Computed values

r2SCAN predicts that AgZn2BO4 (I-42m, no. 121) has a lowest antisite pair formation energy of 0.99 eV.

r2SCAN predicts that BaCuScS3 (Cmcm, no. 63) (elements: metals) has a lowest antisite pair formation energy of 2.34 eV.

r²SCAN+rVV10 predicts that Cu2CdIn2Se5 (Cm, no. 8) has a lowest antisite pair formation energy of 0.03 eV.

r²SCAN+rVV10 gives BiScS3 (R3c, no. 161) a lowest antisite pair formation energy of 0.53 eV.

r2SCAN gives La5In2 (C2/c, no. 15) (elements: metals) a lowest antisite pair formation energy of 0.40 eV.

r2SCAN predicts that MnIr3 (P6_3/mmc, no. 194) has a lowest antisite pair formation energy of -0.07 eV.

r2SCAN predicts that Ca2Ni3 (Cmce, no. 64) has a lowest antisite pair formation energy of 2.30 eV.

r²SCAN+rVV10 gives Th3RuTe2 (C2/m, no. 12) a lowest antisite pair formation energy of 0.87 eV.

r2SCAN predicts that Sc8OsCu2 (C2/m, no. 12) has a lowest antisite pair formation energy of 1.00 eV.

r2SCAN gives TaFeP (Pnma, no. 62) a lowest antisite pair formation energy of 3.61 eV.

r2SCAN predicts that Ca5Sn2As6 (Pbam, no. 55) has a lowest antisite pair formation energy of 2.02 eV.

r2SCAN gives AgCd2InS4 (Pmn2_1, no. 31) (elements: metals) a lowest antisite pair formation energy of 0.27 eV.

r²SCAN+rVV10 gives SnSbTe3 (P2_1/m, no. 11) a lowest antisite pair formation energy of -0.04 eV.

r2SCAN gives Co4Ga3Ge (Im-3m) (elements: metals) a lowest antisite pair formation energy of -0.05 eV.

r2SCAN gives Cr6Ni16Si7 (Fm-3m) a lowest antisite pair formation energy of 1.37 eV.

r²SCAN+rVV10 predicts that Ca2MgBi2 (Cmc2_1, no. 36) has a lowest antisite pair formation energy of 1.09 eV.

r2SCAN predicts that BaMg9Ag2 (I4_1/amd, no. 141) has a lowest antisite pair formation energy of 0.35 eV.

r2SCAN gives Ba3Sn2 (P4_32_12, no. 96) a lowest antisite pair formation energy of 3.00 eV.

r²SCAN+rVV10 gives ScInTe3 (Cmc2_1, no. 36) a lowest antisite pair formation energy of 1.01 eV.

HSE06 gives Ag2ZnSiSe4 (Pmn21) a lowest antisite pair formation energy of 0.35 eV.

r2SCAN gives fcc Fe23B6 a lowest antisite pair formation energy of 1.97 eV.

r²SCAN+rVV10 predicts that CdAs4 (P4_12_12, no. 92) (elements: metals) has a lowest antisite pair formation energy of 1.86 eV.

r2SCAN gives spinel MgSc2Se4 (Fd-3m, no. 227) a lowest antisite pair formation energy of 1.02 eV.

r²SCAN+rVV10 predicts that Y5SiTe5 (C2/m, no. 12) has a lowest antisite pair formation energy of 0.90 eV.